According to r2SCAN with independent particles and HSE06's gap, where absorption reaches 1 per μm, BaBiO4B (No. 62) (remark: by direct transitions alone, 0.29 eV above the indirect gap) has a photon energy at α = 1 × 10⁴ cm⁻¹ of 5.32 eV.

At the r2SCAN with independent particles and HSE06's gap, where absorption reaches 1 per μm level, K2TeO3 (No. 147) (gap: HSE06, wavelength: 589, thickness: 500) (remark: by direct transitions alone, 0.20 eV above the indirect gap) shows a photon energy at α = 1 × 10⁴ cm⁻¹ of 5.04 eV.

According to r2SCAN with independent particles and r2SCANh's gap, where absorption reaches 1 per μm, Sc2SrTe4 (No. 62) (gap: own, wavelength: 589, thickness: 500) (remark: 0.50 eV above the gap) has a photon energy at α = 1 × 10⁴ cm⁻¹ of 1.74 eV.

At the r2SCAN+rVV10 with independent particles and HSE06's gap, where absorption reaches 1 per μm level, chalcopyrite GaCuTe2 shows a photon energy at α = 1 × 10⁴ cm⁻¹ of 1.46 eV.

At the r2SCAN+U with independent particles and HSE06's gap, where absorption reaches 1 per μm level, CuGd3O6 (No. 2) (gap: HSE06, wavelength: 589, thickness: 30) (remark: by direct transitions alone, 0.36 eV above the indirect gap) shows a photon energy at α = 1 × 10⁴ cm⁻¹ of 2.48 eV.

At the r2SCAN+U with independent particles and r2SCAN+U's gap, where absorption reaches 1 per μm level, Mo4GdNa5O16 (No. 88) shows a photon energy at α = 1 × 10⁴ cm⁻¹ of 4.46 eV.

At the r2SCAN+U with independent particles and r2SCAN+U's gap, where absorption reaches 1 per μm level, alpha-V2O5 (Pmmn) (remark: by direct transitions alone, 0.42 eV above the indirect gap) shows a photon energy at α = 1 × 10⁴ cm⁻¹ of 2.73 eV.

According to r2SCAN with independent particles and HSE06's gap, where absorption reaches 1 per μm, GaZn2AgSe4 (No. 121) (gap: HSE06, wavelength: 589, thickness: 500) has a photon energy at α = 1 × 10⁴ cm⁻¹ of 1.90 eV.

At the r2SCAN+U with independent particles and r2SCAN+U's gap, where absorption reaches 1 per μm level, VTa2O6 (No. 136) shows a photon energy at α = 1 × 10⁴ cm⁻¹ of 1.07 eV.

According to r2SCAN with independent particles and HSE06's gap, where absorption reaches 1 per μm, PaTaO5 (Pbcm) (remark: 0.45 eV above the gap) has a photon energy at α = 1 × 10⁴ cm⁻¹ of 4.61 eV.

According to r2SCAN+U with independent particles and HSE06's gap, where absorption reaches 1 per μm, CrTa2O6 (P21/c) (gap: HSE06, wavelength: 193, thickness: 500) (remark: by direct transitions alone, 0.20 eV above the indirect gap) has a photon energy at α = 1 × 10⁴ cm⁻¹ of 1.59 eV.

At the r2SCAN+rVV10 with independent particles and HSE06's gap, where absorption reaches 1 per μm level, Mg2GeSiN4 (No. 7) (remark: by direct transitions alone, 0.26 eV above the indirect gap) shows a photon energy at α = 1 × 10⁴ cm⁻¹ of 5.19 eV.

According to r2SCAN with independent particles and HSE06's gap, where absorption reaches 1 per μm, In3AgSb2Te2 (No. 115) has a photon energy at α = 1 × 10⁴ cm⁻¹ of 0.70 eV.

According to r2SCAN with independent particles and HSE06's gap, where absorption reaches 1 per μm, Mg3Te2Se (No. 9) has a photon energy at α = 1 × 10⁴ cm⁻¹ of 3.29 eV.

According to r2SCAN+U with independent particles and r2SCAN+U's gap, where absorption reaches 1 per μm, TiFeO3 (No. 9) (remark: by direct transitions alone, 0.07 eV above the indirect gap) has a photon energy at α = 1 × 10⁴ cm⁻¹ of 1.81 eV.

At the r2SCAN with independent particles and HSE06's gap, where absorption reaches 1 per μm level, GaLaOS2 (No. 57) (remark: 0.40 eV above the gap) shows a photon energy at α = 1 × 10⁴ cm⁻¹ of 3.44 eV.